Calculated properties

Crystal & Space group & Theory & Result \\
\hline
Be2Hg2ZnS5 & I-4m2, tetragonal & HSE06 & calculated band gap 2.08 eV \\
Mg3ZnO4 & P4/nmm, tetragonal & r2SCAN & heat of formation -2.67 eV per atom \\